compound, space group, method, result
AuSbTeO6, "P-31c, #163", r2SCAN, average volume per atom 14 Å^3/atom
Ca2Cu5Ga4 intermetallic, "Fmmm, #69", r2SCAN, imaginary dielectric function ε2 (interband only) at 0.5 eV 88; imaginary dielectric function ε2 (interband only) at 0.75 eV 67; imaginary dielectric function ε2 (interband only) at 1 eV 43; imaginary dielectric function ε2 (interband only) at 1.25 eV 34; imaginary dielectric function ε2 (interband only) at 1.5 eV 23; imaginary dielectric function ε2 (interband only) at 2 eV 16